- Co diffusion along the symmetric tilt grain boundary of hcp Ru with boundary plane (10-11) and tilt axis [1-210]: RPBE (remark: the same calculation in r2SCAN missed its lab check) migration barrier of the Co_Ru–V_Ru complex in the [1-210] direction 1.83 eV, migration barrier of the Co_Ru–V_Ru complex in the [10-1-2] direction 2.37 eV, Co interstitial(cy) migration barrier along [1-210] 0.69 eV, Co interstitial(cy) migration barrier along [10-1-2] 2.06 eV